DFT results

the gas-phase dissociation Si(GeH3)(NMe2)3⁺ → Si(GeH3)(NMe2)2⁺ + NMe2 was studied in ωB97M-V//ωB97X-D3(BJ) (remark: not checked against measurements), where its dissociation energy at 0 K equals 1.85 eV.
the gas-phase dissociation IrCp(CO)(thf)⁺ → IrCp(thf) + CO⁺ (thf: tetrahydrofuran) was studied in ωB97M-V//ωB97X-D3(BJ) (remark: not checked against measurements; a ground state's spin is unsure), where its dissociation energy at 0 K equals 11.10 eV.
the gas-phase dissociation Mg(OH)(hfac)⁺ → Mg(OH) + hfac⁺ (rearranged) (hfac: hexafluoroacetylacetonato) was studied in ωB97M-V//ωB97X-D3(BJ) (remark: not checked against measurements), where its dissociation energy at 0 K equals 5.57 eV.
Within ωB97M-V//ωB97X-D3(BJ), the gas-phase dissociation WO(NMe2)2⁺ → WO(NMe2) + NMe2⁺ (rearranged) (remark: not checked against measurements) is found to have a dissociation energy at 0 K of 3.51 eV.
Within ωB97M-V//ωB97X-D3(BJ), the gas-phase dissociation TeH(NHtBu)⁺ → TeH + NHtBu⁺ (rearranged) (remark: not checked against measurements; the ion is at best metastable) is found to have a dissociation energy at 0 K of -0.71 eV.
Within ωB97M-V//ωB97X-D3(BJ), the gas-phase dissociation W(CO)5(CNMe)⁻ (in loosely held pieces) → W(CO)4(CNMe)⁻ + CO (CNMe: methyl isocyanide) (remark: not checked against measurements) is found to have a dissociation energy at 0 K of 0.59 eV.
Within ωB97M-V//ωB97X-D3(BJ), the gas-phase dissociation VH(NHMe)3⁺ → VH(NHMe)2⁺ + NHMe (remark: not checked against measurements; unsure, as CCSD(T) disagrees) is found to have a dissociation energy at 0 K of 3.49 eV.
Within ωB97M-V//ωB97X-D3(BJ), the gas-phase dissociation BMe2(acac)⁻ → BMe2 + acac⁻ (acac: acetylacetonato) (remark: not checked against measurements) is found to have a dissociation energy at 0 K of 3.50 eV.